DFT results

We ran r2SCAN on Na2CdRhF8 (space group Cmmm) and found that its hole mass (along a) is 33 m_e.
We ran r2SCAN+rVV10 on Cs3AsSe4 (space group Pnma) and found that its hole mass (along a) is 4.4 m_e, its hole mass (along b) is 7.9 m_e and its hole mass (along c) is 13 m_e.
We ran r2SCAN on Ga3PSe3 (space group Pmn2_1) and found that its hole mass (along a) is 0.34 m_e and its hole mass (along c) is 2.1 m_e.
We ran r2SCAN on YCuSe2 (space group P1) and found that its hole mass (at 22° from c) is 0.31 m_e, its hole mass (at 17° from the normal to the bc plane) is 1.2 m_e and its hole mass (at 23° from the normal to the ac plane) is 1.4 m_e.